First-principles data

We ran HSE06 on the C-Y pair (CO–YHf) in hafnium oxide (HfO2) (Pca21) (charge 0, spin 1/2, on the O site with 4 Hf at a mean 2.18 Å, about C1 symmetry, nucleus: Y with 7 O at 2.16 to 3.00 Å and 1 C at 2.59 Å, part of the defect, 2.59 Å from the atom with the most spin) (remark: the electron may be partly the host's own; the isotropic part lacks core polarization) and found that its A_iso(⁸⁹Y) is -10.6 MHz and its Y-89 axial HFCC b (A∥ = a_iso + 2b) is -2.87 MHz. When Si on Y's site in cubic Y2O3 (Ia-3) (charge +2, spin 1/2, on the Y site with 6 O at a mean 2.28 Å, about C1 symmetry, nucleus: Y with 6 O at 2.21 to 2.48 Å, 2.23 Å from the atom with the most spin) is calculated with r2SCAN on HSE06 geometries (remark: the isotropic part lacks core polarization), the A_iso(⁸⁹Y) is 8.39 MHz and the Y-89 axial HFCC b (A∥ = a_iso + 2b) is 0.21 MHz.